Simulation summary

According to r2SCAN + T-matrix and Boltzmann transport, Be on In's site in bixbyite In2O3 [Ia-3] (C2-symmetric In site, charge +3, Be relaxed off the site, no free-carrier scattering, 1e20 defects/cm³) (remark: this method missed its lab check on dopants that give free carriers; the defect's scattering is probably a little low) has a phonon heat conductivity at a temperature of 200 K of 15.2 W/m-K, a phonon heat conductivity at a temperature of 400 K of 7.84 W/m-K and a phonon heat conductivity at a temperature of 600 K of 5.54 W/m-K.
According to r2SCAN + T-matrix and Boltzmann transport, K at the Si position in 4H-SiC (4H, Si(k) site, charge state +1, 2 unpaired electrons, free-carrier scattering neglected, defect concentration 1 × 10²⁰ cm⁻³, directionally averaged) (remark: this method missed its lab check on dopants that give free carriers; the defect's scattering is probably a little low; leaves out scattering by the defect's spin or reorientation) has a phonon heat conductivity at a temperature of 200 K of 255 W/m-K, a phonon heat conductivity at a temperature of 400 K of 122 W/m-K and a phonon heat conductivity at a temperature of 600 K of 85.4 W/m-K.
At the PBEsol (partly with r2SCAN force constants) + T-matrix and Boltzmann transport level, Rh at the Si position in zinc-blende GeSi [F-43m, No. 216] (ordered approximant, 1×10²⁶ neutral defects/m³, unpaired electrons per defect: 1) (remark: the same calculation in r2SCAN missed its lab check; leaves out scattering by the defect's spin or reorientation; rough, as its electronic state depends on the k-points; the real, disordered material conducts heat much less well) shows a phonon heat conductivity at a temperature of 200 K of 36.0 W/m-K, a phonon heat conductivity at a temperature of 400 K of 23.0 W/m-K and a phonon heat conductivity at a temperature of 600 K of 17.7 W/m-K.
According to HSE06 (partly with r2SCAN force constants) + T-matrix and Boltzmann transport, Sr on Si's site in β-Si3N4 [P63/m] (charge -2, Sr relaxed off the site, like an interstitial beside a vacancy, no free-carrier scattering, 1e20 defects/cm³, averaged over directions) (remark: the same calculation in r2SCAN missed its lab check on dopants that give free carriers; the defect's scattering is probably a little low; this method makes the pure crystal's conductivity far too high) has a phonon heat conductivity at a temperature of 200 K of 83.5 W/m-K, a phonon heat conductivity at a temperature of 400 K of 51.5 W/m-K and a phonon heat conductivity at a temperature of 600 K of 39.4 W/m-K.